Computed values

| compound | case | theory | Bader charge of the I atom (defect charge +1) [e] |
|---|---|---|---|
| wurtzite CdSe | I incorporated on the Se sublattice (I_Se) | r2SCAN+rVV10 | -0.45 |